Calculated properties

Task: estimate the SCAN result for V_Ag× (site 1 of 2) in monoclinic Ag₂In₂GeSe₆ in Cc, monoclinic (44-atom cell, from the pure elements) (remark: doubtful: it includes the strain energy of another functional's geometry).
Answer: ΔE_f 1.0 eV

Q: What does PET-OMat-S (machine-learned potential) give for a neutral Pd vacancy in Ca2RhPdN in P4/mmm (40-atom cell, from the pure elements)?
A: The ΔE_f is 0.5 eV.

Task: estimate the MS-B86bl result for V_Sc× (next to 6 Al, 2 Ir and 6 Sc) in orthorhombic Sc₄IrAl₃ in Pmmm, orthorhombic (32-atom cell, from the pure elements) (remark: doubtful: it includes the strain energy of another functional's geometry).
Answer: ΔE_f 1.6 eV

Q: What does DFT (PBEsol) give for V_Ta× in tetragonal Sr₃Ta₂O₇ in I4/mmm, tetragonal (24-atom cell, from the pure elements)?
A: The ΔE_f is 4.4 eV.

Task: estimate the vdW-DF-C09 result for Co_Mo× (next to 2 Co, 10 Mo and 2 Ti) in monoclinic TiMo₆Co in C2/m, monoclinic (24-atom cell, from the pure elements) (remark: doubtful: it includes the strain energy of another functional's geometry).
Answer: ΔE_f 0.5 eV

Task: estimate the MACE-MPA-0 (machine-learned potential) result for Pt_Mg× in tetragonal Mg₂Pt₉Ni in P4/mmm, tetragonal (48-atom cell, from the pure elements).
Answer: ΔE_f 2.3 eV

Q: What does r2SCAN+D3(BJ) give for V_H× (2-fold site) in monoclinic Sr₂H₃B₅O₁₁ in C2, monoclinic (42-atom cell, from the pure elements) (remark: doubtful: it includes the strain energy of another functional's geometry)?
A: The ΔE_f is 2.9 eV.

Q: What does PET-OMat-S (machine-learned potential) give for Pt_Al× (site 2 of 2) in tetragonal TaPt₁₂Al₃ in P4/mmm, tetragonal (32-atom cell, from the pure elements)?
A: The ΔE_f is 2.8 eV.

Q: What does MACE-MPA-0 (machine-learned potential) give for a neutral Mg vacancy in MgAg2Ga5 in Pbam (32-atom cell, from the pure elements)?
A: The ΔE_f is 0.6 eV.

Task: estimate the DFT (PBEsol) result for Vac_O× (3-fold site) in monoclinic ZrVO₄ in P2/c, monoclinic (24-atom cell, from the pure elements).
Answer: ΔE_f 5.0 eV

Q: What does r2SCAN+SOC give for V_Zr× (site 1 of 2) in monoclinic ordered Hf₀.₆Zr₀.₄N in Cm, monoclinic (30-atom cell, from the pure elements) (remark: doubtful: it includes the strain energy of another functional's geometry)?
A: The ΔE_f is 3.2 eV.

Task: estimate the HSE06 hybrid DFT result for V_S× (2-fold site) in orthorhombic CaSn₂S₄ in Ama2, orthorhombic (28-atom cell, from the pure elements).
Answer: ΔE_f 0.7 eV

Q: What does DFT (PBEsol) give for V_Ga× in orthorhombic Cu₂GaAlO₄ in Pmma, orthorhombic (32-atom cell, from the pure elements)?
A: The ΔE_f is 6.6 eV.

Q: What does r2SCAN meta-GGA give for V_Fe× (site 4 of 4) in cubic Fe₁₅Ni in Pm3̄m, cubic (32-atom cell, Ni-rich)?
A: The ΔE_f is 2.1 eV.

Q: What does r2SCAN meta-GGA give for Co_Zr× in monoclinic Hf₂Zr₂Co₂In₅ in P2/m, monoclinic (33-atom cell, from the pure elements) (remark: doubtful)?
A: The ΔE_f is 2.3 eV.

Q: What does r2SCAN meta-GGA give for a neutral Cu vacancy (site 2 of 7) in MnCu14Zn in Amm2 (48-atom cell, from the pure elements)?
A: The ΔE_f is 1.2 eV.

Q: What does AM05 give for V_Ca× (5-fold site) in rhombohedral Ca₄ZnSn₂ in R3̄m, rhombohedral (28-atom cell, from the pure elements) (remark: doubtful: it includes the strain energy of another functional's geometry)?
A: The ΔE_f is 1.9 eV.

Q: What does DFT (PBEsol) give for Ta_Fe× in cubic HfTaFe₄ in F4̄3m, cubic (24-atom cell, from the pure elements)?
A: The ΔE_f is 0.9 eV.

Q: What does r2SCAN meta-GGA give for Cuᵢ× in orthorhombic K₂CuP in Cmcm, orthorhombic (32-atom cell, from the pure elements)?
A: The ΔE_f is 2.7 eV.

Task: estimate the DFT-LDA result for Hᵢ× in orthorhombic WMo₃S₆Se₂ in Imm2, orthorhombic (24-atom cell, from the pure elements) (remark: doubtful: it includes the strain energy of another functional's geometry).
Answer: ΔE_f 0.8 eV

Task: estimate the r2SCAN+rVV10 result for V_Ni× in tetragonal NiCu₂Si in I4̄m2, tetragonal (32-atom cell, from the pure elements).
Answer: ΔE_f 1.2 eV

Q: What does DFT (PBEsol) give for V_P× (next to 4 Ga) in trigonal Ga₅AlN₄P₂ in P3, trigonal (36-atom cell, from the pure elements)?
A: The ΔE_f is 2.2 eV.

Task: estimate the MS2 result for V_Pt× in triclinic Pt₄Pd₅Ge₄ in P1̄, triclinic (26-atom cell, from the pure elements) (remark: doubtful: it includes the strain energy of another functional's geometry).
Answer: ΔE_f 1.0 eV

Task: estimate the BLYP result for V_Sb× (site 1 of 3) in monoclinic Ga₇P₂As₂Sb₃ in Cm, monoclinic (42-atom cell, from the pure elements) (remark: doubtful: it includes the strain energy of another functional's geometry).
Answer: ΔE_f 0.6 eV